{"compound": "Cu5Au2Al", "space_group": "I4/mmm", "method": "DFT-r2SCAN", "formation energy from the elements [eV/atom]": -0.11}